Simulation summary

| Formula | Symmetry | System | Method | Remark | Equilibrium activation energy of diffusion by Ru vacancies, from its most stable site (Ru-rich) [eV] | Equilibrium activation energy of diffusion by Al vacancies, from its most stable site (Ru-rich) [eV] | Equilibrium activation energy of diffusion by Ru vacancies, from its most stable site (Al-rich) [eV] | Equilibrium activation energy of diffusion by Al vacancies, from its most stable site (Al-rich) [eV] |
|---|---|---|---|---|---|---|---|---|
| Al3Ru2 | I4/mmm, #139 | In dissolved, Δμi ≤ 0 and vacancy E_f ≥ 0 as the only bounds on the rich limits, no limits from other compounds | r2SCAN | this method missed its lab check; this route is in doubt | 7.79 | 3.21 | 3.76 | 5.57 |